Calculated properties

GGA-PBEsol run on Co2SbO6 (P-31m) finished: magnetic moment per atom = 0.1 μ_B/atom
OFR2 run on Co4Ta2Si3Ge (Amm2), on the lattice of Co4V2Si3Ge finished: near-Fermi-level density of states (DOS, window half-width ≈ 0.2 eV) = 0.505 states/eV per atom
GGA-PBEsol run on Y2Fe2O5 (P42/m) finished: polycrystalline transverse sound velocity = 3.369 km s⁻¹, Debye temperature from elastic constants = 500.5 K
r²SCAN run on YAlCO (R-3m) finished: a-axis lattice constant = 3.457 angstrom, c lattice constant = 30.95 angstrom, ρ_calc = 4.474 g/cm³, mean nearest-neighbour distance = 2.037 angstrom